Calculated properties

decomposition of surface-bound CH2OH to surface-bound CHOH and hydrogen adatom on Rh(100)
functional: rev-vdW-DF2
remark: not checked against measurements
reaction energy for separately adsorbed reactants and products: -0.39 eV

cyclo[CH(O)CHCHCHCHCH]* + O* → cyclo[CCHCHCH(O)CHCH]* + OH* on Ir(100)
functional: r2SCAN+rVV10//rev-vdW-DF2
remark: not checked against measurements
reaction energy for separately adsorbed reactants and products: -0.20 eV

the reaction CHNH* → CH* + NH* on Al/Ni-terminated NiAl(110) precovered with 5.3 Al(CH3) per nm², 0.94 nm² cell
functional: optB88-vdW//rev-vdW-DF2
remark: not checked against measurements; an adsorbed state may be short-lived
reaction energy for separately adsorbed reactants and products: -0.10 eV